r2SCAN ΔSCF on r2SCAN+rVV10 geometries run on dried a-SiO2 with strained, exposed Si atoms and 1.4 free OH groups per nm², F atom (in ClF; bonded to Cl) of reacted ClF3 (split into ClFO (with O from the slab, with no bond to the surface) and 2 × F (on Si)), 0.69 nm⁻² coverage (remark: not checked against measurements; one small patch, and a learned potential made the glass; the surface is metastable, as it has a lower form; other products may be lower) finished: initial-state F 1s core-level shift vs. F bonded to Cl in gas-phase ClF3, averaged over 3 such atoms = 0.53 eV
r2SCAN ΔSCF on r2SCAN+rVV10 geometries run on hydroxylated (0001) surface of hexagonal La2O3 with 10.0 OH groups per nm², F atom (in F5W; bonded to W; F-W 1.90 Å; one of 2 alike) of the adsorbed product of the step O-H* + WF6 → O-WF5* + HF, 0.83 nm⁻² coverage (remark: not checked against measurements; one of several forms of this termination; the surface is metastable, as it has a lower form; the product may have lower forms) finished: initial-state contribution to the F 1s core-level shift relative to F bonded to W in gas-phase WF6 = -4.44 eV
r2SCAN ΔSCF on r2SCAN+rVV10 geometries run on (010)-oriented β-Ga2O3 with a hydroxylated surface (terminal OH: 5.8 × 10¹⁴ cm⁻², bridging OH: 5.8 × 10¹⁴ cm⁻²), F atom (bonded to Mo; F-Mo 1.83 Å; one of 2 alike) of intact adsorbed MoF6, 0.73 nm⁻² coverage (remark: not checked against measurements; at best metastable, as a reacted form is lower; a bond of the surface opens) finished: initial-state contribution to the F 1s core-level shift relative to F bonded to Mo in gas-phase MoF6 = -0.72 eV